Computed values

formula	case	functional	remark	result
inward diffusion of C at the Si-terminated NiSi2(111) surface	2.0 C atoms/nm², from its most stable site up to 2.58 Å deep to that 2.58 to 5.16 Å deep	rev-vdW-DF2 + harmonic transition-state theory	not checked against measurements	log10 of the rate constant in s⁻¹ (200 °C) 3.1; log10 of the rate constant in s⁻¹ (300 °C) 4.8; log10 of the rate constant in s⁻¹ (400 °C) 6.0
gas-phase reaction Al(CH3CH(CH2)CH3)2(CH3) → Al(CH3CH(CH2)CH3)(CH3)2 + CH3CHCH2	-	transition-state theory on ωB97M-V//PBE0-D3(BJ) with Lindemann falloff	this method missed its lab check on main-group rates	log10 of the rate constant in s⁻¹ (300 °C, in 100 Pa of N2) -1.1